BaGa2HfCl8 (space group P2/m); r2SCAN+rVV10; mean Bader charge on barium atoms 1.64 e; mean Bader charge on gallium atoms 0.76 e; mean Bader charge on hafnium atoms 2.48 e; mean Bader charge on chlorine atoms -0.71 e
AlZn2Pd3 (space group #164); r2SCAN; bulk modulus 164 GPa